First-principles data

crystal  symmetry  system  functional  remark  result
YRu₂BP  Cmcm, orthorhombic  -  DFT (PBEsol)  -  lattice constant a 3.828 Å; lattice constant b 10.94 Å; lattice constant c 7.016 Å; density 7.525 g/cm³; mean distance to the nearest neighbour 2.165 Å
NaSr₂Ca₂B₃N₆  Fmmm, orthorhombic  -  DFT (r2SCAN)  -  calculated smallest direct gap 3.348 eV
Cd₂Sn₂STe₃  P4/mmm, tetragonal  -  DFT (r2SCAN)  -  density 6.441 g/cm³; mean distance to the nearest neighbour 2.952 Å; lattice constant a 4.281 Å; lattice constant c 12.34 Å; mean distance from the Cd site to its 6 nearest neighbours 3.053 Å
MgCr₃VSe₈  R3m, rhombohedral  -  PET-OMat-S (machine-learned potential)  without LO-TO splitting  highest zone-center phonon 307 cm-1
Ta4WMo3  C2/m  -  DFT (PBEsol)  -  density of states within about 0.4 eV of the Fermi level 0.744 states/eV per atom; energy relative to the Pmmm order 0.234 meV/atom
Cs₂TlRhCl₆  Fm-3m, cubic  -  DFT (LDA)  -  calculated band gap 1.39 eV
YbPt3B2  P6/mmm  -  DFT (PBEsol)  doubtful: two programs disagree under PBEsol  volume 13.9 Å³/atom
Ti₂GeAs₃  P-4m2, tetragonal  -  WC  -  density of states within about 0.2 eV of the Fermi level 0.368 states/eV per atom
C3H5NTe2  P-1  -  HSE06+D3  -  longest distance from C to its first shell of neighbours 1.307 Å
FeRh₂Al  P4/mmm, tetragonal  ↑↑ spin arrangement  DFT (r2SCAN)  -  calculated band gap 0.00 eV
Ti₂CrIr₂CuGa₂  P-4m2, tetragonal  ordered, space group P-4m2, 100% unlike pairs  DFT (PBEsol)  -  volume 13.6 Å³/atom
Ta6CoC3S6  C2/m  -  DFT (LDA)  doubtful: it includes the strain energy of another functional's geometry  formation energy -1.03 eV/atom